First-principles data

With DFT-HSE06, we obtain for the point defect Co_Si in zincblende SiGe (space group #216) (an ordered alloy, charge -2, spin 3/2, about Td symmetry, nucleus: Ge with 4 Si at 2.39 to 2.41 Å, 6.05 Å from the atom with the most spin, mean of 12 alike) (remark: the isotropic part lacks core polarization) a ⁷³Ge principal hyperfine coupling constant of smallest magnitude of -1.80 MHz, a ⁷³Ge hyperfine principal value A2 (ordered by magnitude) of -1.83 MHz and a germanium-73 hyperfine interaction along the principal axis of strongest coupling of -2.35 MHz. Calculations on V_O–Al_Ge in rutile GeO2 (charge 0, spin 1/2, about C2v symmetry, nucleus: Ge with 6 O at 1.87 to 1.91 Å, 3.42 Å from the atom with the most spin, mean of 4 alike) with DFT-HSE06 (remark: this charge is never the stable one; the isotropic part lacks core polarization) yield a ⁷³Ge principal hyperfine coupling constant of smallest magnitude of -12.0 MHz, a ⁷³Ge hyperfine principal value A2 (ordered by magnitude) of -12.0 MHz and a germanium-73 hyperfine interaction along the principal axis of strongest coupling of -12.9 MHz.